First-principles data

Substitutional boron on the carbon site in 4H-silicon carbide (1×10²⁰ cm⁻³ defects of charge -1 on quasi-cubic C sites of the 4H lattice, mean over crystal directions, ignoring scattering by free carriers) was studied in HSE06 (partly with r2SCAN force constants) + T-matrix and Boltzmann transport (remark: the same calculation in r2SCAN missed its lab check on dopants that give free carriers; the defect's scattering is probably a little low; the change in the bonds probably reaches beyond the atoms calculated), where its phonon thermal conductivity kph at 300 K for a Casimir length of 20 nm equals 31.7 W/(m·K), its phonon thermal conductivity kph at 300 K for a Casimir length of 100 nm equals 90.1 W/(m·K) and its phonon thermal conductivity kph at 300 K for a Casimir length of 1000 nm equals 225 W/(m·K).